Simulation summary

Al4 Co1 Tc1 [P4/mmm] by DFT (r2SCAN) → net magnetization 0.16 Bohr magnetons per atom